Ca2CoF7 (Pnma) | r²SCAN+U | E_form: -3.40 eV/atom
C8H14CuN4O8 (P2_1/c) | r²SCAN+rVV10 | hole mass 7° off the c-axis: 17 mₑ
La5Co3 (P-1) | r2SCAN | second-order elastic constant C45: -3.5 GPa | second-order elastic constant C46: 0.6 GPa | second-order elastic constant C56: -0.3 GPa
Ba2YCoO5 (P21/c) | r²SCAN+U | hole effective mass along the b axis: 6.1 mₑ | valence-band hole effective mass at an angle of 2° to a: 17 mₑ | m_h at 2° to the (001) plane normal: 40 mₑ
Rb2VTe3 (P-1) | r²SCAN+rVV10 | volume per atom: 39.8 Å3/atom
La2SnO2Se3 (Pnma) | HSE06 | computed E_g (direct): 2.04 eV | computed E_g (with SOC): 1.89 eV | computed lowest direct bandgap including spin-orbit interaction: 1.89 eV
HgMoO4 (C2/c) | r2SCAN | second-order elastic constant C46: -10.7 GPa
YRuSn (P-62m) | r2SCAN | average Bader volume of Y: 15.2 Å3 | average Bader volume of Ru: 24.5 Å3 | average Bader volume of Sn: 23.1 Å3